First-principles data

Pt$_6$CoPdSi$_8$ (Pm, #6) | DFT (PBE) | volume: 14.8 Å³ per atom
AlBN2 (Cm) | r2SCAN meta-GGA | volume: 8.7 Å³ per atom